Simulation summary

Al8 Tb1 V4 [I4/mmm] was studied in PBE, where its formation energy equals -0.26 eV per atom.
Within PBEsol, Bi1 Fe2 O6 Ti1 [R3] (remark: not the ground state) is found to have a formation energy of -1.71 eV per atom.
ordered PtGe0.25Si0.75 [Pmn21] was studied in revPBE (remark: doubtful: it includes the strain energy of another functional's geometry), where its formation energy equals -0.55 eV per atom.
ZnSiSb2 [P3m1] was studied in PBE, where its formation energy equals 0.11 eV per atom.
Si4 Ta3 Zr1 [Cmc21] was studied in r2SCAN, where its formation energy equals -0.54 eV per atom.
Pb2AsNbO6 [Pmm2] was studied in PBEsol, where its formation energy equals -1.71 eV per atom.
Lu2 Pd2 Sn1 [P4/mbm] was studied in r2SCAN+rVV10, where its formation energy equals -0.97 eV per atom.
Within AM05, YTlO3 [R32] is found to have a formation energy of -2.04 eV per atom.
Within MACE-MPA-0 (machine-learned potential), AuTlO2 [P4mm] (remark: doubtful: it includes the strain energy of another functional's geometry) is found to have a formation energy of -0.24 eV per atom.
Mo1 Si6 V1 W1 [Fmm2] was studied in rev-vdW-DF2, where its formation energy equals -0.36 eV per atom.
Within PBE, MnPtNiIn [F-43m] (remark: doubtful: it includes the strain energy of another functional's geometry) is found to have a formation energy of -0.25 eV per atom.
Pb2ZrTiO6 [P4/mmm] was studied in LAK (remark: doubtful: it includes the strain energy of another functional's geometry), where its formation energy equals -2.71 eV per atom.
Al2 B1 Ga3 N6 [Cm] was studied in LDA (remark: doubtful: it includes the strain energy of another functional's geometry), where its formation energy equals -1.28 eV per atom.
Within MACE-MPA-0 (machine-learned potential), Au1 Br6 Cs2 In1 [Pmn21] is found to have a formation energy of -1.20 eV per atom.
Within MACE-MPA-0 (machine-learned potential), rock-salt gallium mononitride [Fm-3m] is found to have a formation energy of -0.03 eV per atom. When GaN (P63mc) is measured, the formation enthalpy is -160 kJ/mol.
ordered In0.75Ga0.25Sb [R3m] was studied in PET-MAD-S 1.6 (machine-learned potential), where its formation energy equals -0.22 eV per atom.